First-principles data

the aqueous cleavage of the Si-O bond of Si(OSiH3)3-OH (a cluster model of SiO2) by H2O2 (keeping its O-O bond), 3 further explicit waters, etchant at 1 mol/L, associative path by ωB97M-V/SMD//B3LYP-D4 (remark: this method missed its lab check) => effective activation Gibbs energy at 25 °C (maximum rise above the lowest preceding minimum, reactants included) 87.9 kJ mol⁻¹, base-10 logarithm of the per-bond Eyring rate in s⁻¹ at 25 °C and an etchant concentration of 1 mol L⁻¹ -2.6, base-10 logarithm of the second-order rate constant per bond in L/(mol·s) from the Eyring equation at 25 °C and infinite dilution -2.6
Si0.5Ge0.5(100)-(2×1), one H on each dimer atom, with 6.5 H nm⁻² subsequently substituted by Cl, surface unit cell of 1.23 nm² by r²SCAN+rVV10 (remark: from a provisional projection; one random arrangement of the alloy) => average Cl–Si ICOHP of added Cl bonded to 1 Si -7.47 eV, mean ICOBI per Cl–Si bond, added Cl with 1 Si neighbours 0.94
LaRh (#63), b > c > a by r²SCAN + Boltzmann transport with electron-phonon scattering (remark: this method missed its lab check on Hall coefficients for a constant mean free path) => weak-field ordinary Hall coefficient at 295 K with the magnetic field along the a axis -6.10 ×10⁻¹⁰ m³/C, weak-field ordinary Hall coefficient at 295 K with the magnetic field along the b axis 8.40 ×10⁻¹⁰ m³/C, ordinary part of the weak-field Hall coefficient at 295 K for H//c (R_H < 0 if electron-like) -26.2 ×10⁻¹⁰ m³/C, orientation-averaged normal Hall coefficient at 295 K (low field, negative for n-type conduction) -7.98 ×10⁻¹⁰ m³/C, 295 K Hall mobility calculated from directional means (phonon scattering only) 28 cm²/(V s)
amorphous InGaZnO4, O atom (bonded to 4 In; 3.55 Å from the defect) at an O vacancy (charge 0; the missing O was bonded to 2 In and 2 Zn; nearest metals In at 1.7 Å, Zn at 1.8 Å, In at 2.4 Å, Ga at 3.0 Å and Zn at 3.5 Å) by LAK on r²SCAN geometries (remark: such values missed their lab check; a learned potential made the glass; includes a lasting rearrangement of the glass) => ¹⁷O quadrupole coupling constant (C_Q) -2.31 MHz